## 4H-silicon carbide, O substitutional on C (OC), 4H polytype, C(h) site, q = +1, 1 unpaired electron, no phonon-carrier scattering, defect concentration 1×10²⁰ cm⁻³, directionally averaged
PBEsol (partly with r²SCAN force constants) + T-matrix and Boltzmann transport results
remark: the same calculation in r2SCAN missed its lab check on dopants that give free carriers; leaves out scattering by the defect's spin or reorientation; from a small supercell, whose images affect the defect strongly
κ_lat at 300 K with the defects modeled as pure mass disorder: 421 W/(m K)

## non-polar orthorhombic Hf₀.₅Zr₀.₅O₂ (space group Pbcn) co-doped with 3.12 cat.% La and 3.12 cat.% Ta, cell and ions relaxed to zero stress, single Hf₁₅Zr₁₅LaTaO₆₄ SQS cell
r²SCAN results
remark: not checked against measurements
min(a_pc, b_pc, c_pc): 4.967 Å
intermediate pseudocubic lattice parameter: 5.236 Å
long-axis lattice parameter of the pseudocubic cell: 5.733 Å

## amorphous SiO2 with 4.1 OH per nm², reaction O-H* + RuO4 → O-RuO3(OH)* at a full inhibitor layer of 1,2,4-triazole (bound by triazole + OH* → C2H2N3* + H2O; 3.4 per nm²), less one molecule per cell,, 1.45 nm² cell
optB88-vdW//r²SCAN+rVV10 results
remark: not checked against measurements; one patch of a glass that a learned potential made; the slab has a lower form
ΔE_TS (vs. separated reactants): 0.74 eV
energy barrier with respect to the adsorbed state: 1.32 eV
E_TS(inhibited) − E_TS(uninhibited), each at its best site: 0.21 eV
E(adsorbed products) − E(separated reactants): 0.64 eV

## bare β-Si3N4(0001), O atom (in O2; bonded to O, and to N of the surface) of reacted O3 (split into O (on Si) and O2 (on N and Si)), coverage 0.67 per nm²
r²SCAN ΔSCF on r²SCAN+rVV10 geometries results
remark: its lab check passed, but had no case like this; the surface is metastable, as it has a lower form; other products may be lower; less sure, as electrons probably drifted into a level that the hole pulls down
O 1s core-electron binding energy (CEBE) from the adsorbate-free substrate's vacuum level on a scale anchored to one measured line: 538.72 eV

## AsH₃ on bare tetragonal rutile TiO₂(110), molecular adsorbate, areal density 0.87 nm⁻²
r²SCAN+rVV10 results
E_def(surface): 0.12 eV
adsorbate preparation energy: 0.06 eV
adsorbate-surface interaction energy relative to the deformed fragments: -0.86 eV
ΔE_c,nl on adsorption (nonlocal dispersion term): -0.22 eV
change in zero-point energy upon adsorption: 0.06 eV
highest-frequency harmonic mode of the adsorbate: 2267 cm-1

## monoclinic zirconium dioxide, Ti substitutional on Zr (TiZr)
r²SCAN with HSE06 band edges results
remark: a charge may not be stable; a further charge may be stable; this method missed its lab check
lowest stable charge state: -2 e

## bixbyite indium(III) oxide, N interstitial defect (Nᵢ), charge +2, C1 symmetry, local vibrational mode: the 2nd highest of 3, an asymmetric O-N-O stretch
HSE06 at r²SCAN's lattice results
remark: its lab check passed, but had no case like this
ν_harm: 1092 cm-1

## Si(001)-(2×1):Cl, reaction GeH4(g) + Cl* → GeH3* + HCl(g) (exchange with a surface group; the two bonds swap partners) at a surface Si atom, 2.36 nm² slab cell
ωB97M-V//r²SCAN+rVV10 with a CCSD(T) cluster correction results
remark: not checked against measurements; includes a rearrangement after desorption
overall reaction barrier, maximum energy rise from any state to a subsequent state, including product desorption: 1.99 eV